Calculated properties

| Compound | Space group | System | Functional | Work function [eV] |
|---|---|---|---|---|
| In₄AgLa₅ | No. 123 | (110)-oriented surface, film thickness 7.8 Å | r²SCAN+SOC | 3.08 |